Task: estimate the DFT-r2SCAN result for Co1 Hf1 Zn1 [Cmcm] (-0.75% uniaxial strain along [100]).
Answer: a 3.954 Å, lattice constant b 8.903 Å, lattice parameter c 5.037 Å, calculated density 11.34 g/cm^3, mean nearest-neighbour distance 2.541 Å and shortest Zn nearest-neighbour distance 2.497 Å